Crystal, Symmetry, Method, Result
Cs₂Pb₅B₄Se₁₂, "P1, no. 1", HSE06 hybrid DFT, calculated least direct gap 1.90 eV; calculated band gap with spin-orbit coupling 1.47 eV
GdVO₄, "I4₁/amd, no. 141", r2SCAN meta-GGA, magnetic moment 0.00 μB per atom
BaTiS₃(100) surface, "Cmc2₁, no. 36", r2SCAN meta-GGA, surface energy 0.41 J/m²
MnRu₃(010) surface, "Pmmn, no. 59", r2SCAN meta-GGA, work function 4.79 eV